DFT results

Compound, Case, Method, Remark, n-type SBH (polarization away from the interface) [eV], Schottky barrier for electrons ΦBn (P toward the contact) [eV], Hole SBH at the interface on the tail side of the polarization vector [eV], p-type Schottky barrier with polarisation pointing towards the interface [eV]
CoAl(110)/w-ZnO(0001)/CoAl(110) heterostructure under short-circuit boundary conditions, "8 cation planes thick, CsCl-type CoAl strained to fit the film, single domain", HSE06 band edges on the r²SCAN+rVV10 line-up, "this method missed its lab check; an interface reacted; carriers spilled into the film in r2SCAN+rVV10, so barriers and fields reflect a pinned band edge, not the interface", -0.55, 0.65, 3.09, 1.89
short-circuited TiN(111)/Hf0.5Zr0.5O2(001)/TiN(111) capacitor with a polar Pca2_1 film and Ti-terminated electrodes, "8 cation layers, ordered alloy, rock-salt TiN pseudomorphic to the film, abrupt, single domain, P = 0 for cubic fluorite, electrode metal of the first plane at the top interface substituted by Ta, P pointing at the top interface", LDA on r²SCAN+rVV10 geometries, the same calculation in HSE06 missed its lab check, 0.74, 1.07, 3.25, 2.92
short-circuited Mo(110)/HfO2(001)/Mo(110) capacitor with a polar Pca2_1 film, "8 cation planes thick, bcc Mo strained to fit the film, abrupt single-domain model, polarization counted from cubic fluorite, with 1/2 O removed for each outermost cation at its top interface, polarized toward the top interface", RPBE on r²SCAN+rVV10 geometries, the same calculation in HSE06 missed its lab check, 1.62, 0.92, 2.90, 3.61
slab of Pca2_1 Hf0.5Zr0.5O2(111) in contact on both sides with the (111) surface of short-circuited rhodium electrodes, "6 cation planes thick, ordered alloy, fcc Rh strained to fit the film, abrupt single-domain model, polarization counted from cubic fluorite, with 1/2 O removed for each outermost cation at its top interface, polarized toward the top interface", PBEsol with a finer k-mesh on r²SCAN+rVV10 geometries, the same calculation in HSE06 missed its lab check, 1.74, 1.62, 2.29, 2.41